Calculated properties

Calculations on SnSi₆Ge₇ in R3 (ε_biax = +1.6% in the (0001) plane) with SCAN yield an average electron effective mass of 0.14 m_e. Calculations on ordered ScTa₀.₅Nb₀.₅O₄ in P2 with DFT (r2SCAN) yield a ΔE_f of -3.46 eV per atom. Calculations on perovskite SrVO₃ with PBE+U (remark: doubtful) yield a total magnetic moment per atom of 0.20 μ_B/atom. Calculations on MgCd2HgTe4 in Pm with GLLB-SC yield a directionally averaged hole effective mass (harmonic mean) of 0.204 m_e. Calculations on HfSi₄C₅ in I-4 with DFT (PBEsol) yield a static ε_r of 13.7. With DFT-LDA, we obtain for TaNbO₅ in Pmn2₁ a directionally averaged hole effective mass (harmonic mean) of 2.199 m_e. With DFT (PBEsol), we obtain for Fe₂PtNi in I4/mmm an average volume per atom of 12.1 Å^3/atom. Calculations on Cd5HgTe6 in C2/m (at 4 GPa) with LAK yield a calculated E_g of 0.00 eV. Calculations on rock-salt HfC ((001) in-plane biaxial strain of -2.4%, no out-of-plane cell relaxation) with DFT (PBE) yield a lowest zone-center optical phonon frequency (negative if imaginary) of 417.9 cm-1. Calculations on InAlN2 in P3m1 (on the lattice of GaAlN2) with DFT-LDA yield a ⟨d_NN⟩ of 1.861 Å and a ⟨d_NN⟩ (In site, 4-fold coordination) of 1.990 Å. Calculations on ordered InP₀.₆As₀.₄ in I-4m2 (uniaxial [100] strain of +1%) with MACE-MPA-0 (machine-learned potential) yield an average volume per atom of 27.9 Å^3/atom. Calculations on MoCrBi₄ in C2 (uniaxial [001] strain of +2%) with DFT (PBEsol) yield a density of electronic states g(E) within roughly 0.4 eV on either side of the Fermi level of 0.802 states/eV per atom, a maximum local spin moment of 3.087 Bohr magnetons, an E(ε) − E(0) of 2.728 meV atom⁻¹ and a uniaxial stress (tension positive) of 1.824 GPa. With DFT (PBEsol), we obtain for CaZn₅ in P6/mmm a ΔE_f of -0.23 eV per atom. When it is measured, the formation enthalpy is -138.1 kJ/mol (ξ). With revTPSS, we obtain for TaAl in Cmmm a ΔE_f of -0.22 eV per atom. Measurements on TaAl (phase not stated) find a formation enthalpy of -19.2 kcal/mol (298 K). Calculations on BaSnO₂ in R3m with DFT (PBE) yield an average volume per atom of 21.7 Å^3/atom. Calculations on ordered Ge₀.₂₅Si₀.₇₅O₂ in P2/m (uniaxial [100] strain of -2.4%) with rev-vdW-DF2 yield a calculated smallest direct gap of 3.883 eV. With DFT (PBE), we obtain for TaWS4 in P-3m1 (-1.2% biaxial strain in the (0001) plane) a calculated E_g of 0.00 eV. With PBE+D3(BJ), we obtain for ordered Hf₀.₂Ti₀.₈Se₂ in P-3m1 an a of 3.534 Å, a c of 29.41 Å, a crystal density of 6.054 g/cm^3, a ⟨d_NN⟩ of 2.568 Å, a shortest bond length from Se to its first coordination sphere of 2.551 Å and a largest Se–ligand distance in the first coordination shell of 2.633 Å. With hybrid DFT (HSE06), we obtain for a sheet of GeSb2Te4 a VBM depth below vacuum of 5.25 eV. With DFT (PBEsol), we obtain for InGa₅P₆ in P3m1 (shear strain of +5.4% between the [1-100] and [11-20] directions) an average electron effective mass of 0.37 m_e. Calculations on WTiRu2O8 in P2/m with RPBE yield a density of electronic states g(E) within roughly 0.4 eV on either side of the Fermi level of 0.523 states/eV per atom. Calculations on KLaFeTaO₆ in F-43m with PET-OMat-S (machine-learned potential) (remark: without LO-TO splitting) yield a highest phonon wavenumber at q = 0 (without LO–TO splitting) of 833 cm-1. With DFT-LDA, we obtain for a nanosheet of ordered AlTe₀.₅Se₀.₅ (fixed Ga₂TeSe cell) (remark: doubtful) a CBM depth below vacuum of 3.90 eV. Calculations on Ge₇C in P3m1 with revTPSS (remark: doubtful: it includes the strain energy of another functional's geometry) yield a ΔE_f of 0.32 eV per atom.